Zn2SbI (I-42d) / HSE06+D3 / magnetic moment: 0.00 μB per atom